First-principles data

1. NF3 adsorbate on a fluorinated α-Al2O3(0001) slab, 15.3 bridging F atoms/nm², molecularly adsorbed at 0.73 per nm²: r²SCAN+rVV10 minimum nonbonded F(ads)···F(surf) distance 2.86 Å, largest change in F–N bond distance upon adsorption 0.004 Å